Computed values

With LDA, we obtain for a (100) slab of MgZrRh (P4/nmm, tetragonal) (t_film = 6.5 Å) (remark: doubtful: it includes the strain energy of another functional's geometry) a surface energy σ of 2.0 J m-2. With r2SCAN, we obtain for a (11-20) slab of WB2 (R-3m, rhombohedral) (t_film = 11.7 Å) a surface energy σ of 3.5 J m-2. Calculations on a (110) slab of L10 FeNi (P4/mmm, tetragonal) (t_film = 7.0 Å) with PBEsol yield a surface energy σ of 2.8 J m-2. With LDA (VWN), we obtain for a (11-20) slab of BaAg2 (P6/mmm, hexagonal) (t_film = 14.4 Å) (remark: doubtful: it includes the strain energy of another functional's geometry) a surface energy σ of 0.8 J m-2. With SCAN+rVV10, we obtain for a (001) slab of K2TlBr3 (Immm, orthorhombic) (t_film = 13.9 Å) (remark: doubtful: it includes the strain energy of another functional's geometry) a surface energy σ of 0.3 J m-2. With HSE06, we obtain for a (100) slab of Pt4Cu5 (I4/mmm, tetragonal) (t_film = 7.9 Å) (remark: doubtful: it includes the strain energy of another functional's geometry) a surface energy σ of 1.8 J m-2. With r2SCAN, we obtain for the (001) surface of Pt5Ni4 (C2/m) (7.6 Å film) a surface energy σ of 2.1 J m-2. Calculations on the (110) surface of FeCo2 (C2/m) (6.8 Å film) with r2SCAN (remark: doubtful: this method may have relaxed the cell to another structure than the given one) yield a surface energy σ of 2.7 J m-2. With PET-OMat-S (machine-learned potential), we obtain for a (010) slab of Ti2HgBr4 (C2/m, monoclinic) (t_film = 3.4 Å) a surface energy σ of 0.2 J m-2. With HSE06, we obtain for the (11-20) surface of In5As2Sb3 (R-3m) (6.1 Å film) (remark: doubtful: it includes the strain energy of another functional's geometry) a surface energy σ of 0.4 J m-2. Calculations on a (100) slab of Na2MgSnSe4 (I-4, tetragonal) (t_film = 10.3 Å) with HSE06 (remark: doubtful: it includes the strain energy of another functional's geometry) yield a surface energy σ of 0.3 J m-2. Calculations on the (100) surface of Y5PtS4 (I4/mmm) (3.9 Å film) with PBEsol yield a surface energy σ of 1.2 J m-2.